Computed values

rev-vdW-DF2//r2SCAN+rVV10 predicts that the ligand transfer F* + Al(CH3)3 → CH3* + AlF(CH3)2, which hands CH3 to a top Ga atom (originally bonded to 3 F and 2 O) on fluorinated β-Ga2O3(010), with 11.6 F per nm² (1.37 nm² cell) (remark: r2SCAN+rVV10 missed its lab check on barriers; a bond has opened before the start, over an unknown barrier; the saddle may be that of another motion; the surface is metastable, as it has a lower form) has a transition-state energy (relative to the separated reactants) of -1.99 eV and a reverse barrier (from the adsorbed products) of 0.61 eV.
PBE0-D3(BJ) on r2SCAN+rVV10 geometries predicts that the reaction Ge-Se + HF → Ge-F + H-Se of one molecule with one Ge-Se bond in non-crystalline GeSe$_2$ (3-bond average, typical sites) (remark: barely checked against measurements; a learned potential made the glass; probably about 0.2 eV too low, to judge by coupled cluster on molecules; a higher saddle may lie on the way; at some sites it includes a lasting rearrangement of the glass) has a transition-state energy (relative to the free gas and the empty glass) of 1.17 eV.
r2SCAN+rVV10 gives the reaction Si-C + H2S → Si-SH + H-C of one molecule with one Si-C bond in a-SiC:H with 42 at.% H (modeled as Si$_{40}$C$_{44}$H$_{60}$) (for cleavage of one typical Si–C bond of length 1.88 Å, Si center bound to 4 C, departing C bound to 2 H and 2 Si, angles at C of 107°, 108° and 111° to the bond) (remark: barely checked against measurements; the glass is a bond-switching model; probably about 0.2 eV too low, to judge by coupled cluster on molecules) a transition-state energy (relative to the free gas and the empty glass) of 2.72 eV and an activation barrier (from the molecule's lowest state beside the bond) of 2.95 eV.
r2SCAN on r2SCAN+rVV10 geometries predicts that the reaction Si-O + NH3 → Si-NH2 + H-O of one molecule with one Si-O bond in non-crystalline Hf$_2$Si$_2$O$_5$N$_2$ (at one 1.61 Å bond picked for a low product, with the attacked Si bonded to 3 O and 1 N, and the leaving O to 1 Si and 1 Hf at an angle of 97° to the bond) (remark: barely checked against measurements; a learned potential made the glass; probably about 0.2 eV too low, to judge by coupled cluster on molecules; the search is unsure in glasses with a metal; the highest of 2 saddles) has a transition-state energy (relative to the free gas and the empty glass) of 1.49 eV.